First-principles data

tetragonal AlGaCu₂Se₄(110) (I-4, tetragonal) (terminated by CuAlSe₂ over CuGaSe₂, from the bulk band edges) was studied in HSE06, where its electron affinity equals 4.08 eV.
Within HSE06, monoclinic SrSiN₂(110) (P2₁/c, monoclinic) (terminated by N over Si, N and Sr, from the bulk band edges) is found to have an electron affinity of 0.76 eV.